Calculations on Sc₄GaS₃ (space group #139) with DFT-r2SCAN yield a rigidity modulus of 62.8 GPa, an elastic modulus of 154 GPa, a Poisson's coefficient ν of 0.23, a theoretical density of 3.87 g/cm3, a bulk modulus of elasticity of 93.6 GPa and a universal anisotropy index (5G_V/G_R + K_V/K_R − 6) of 0.54.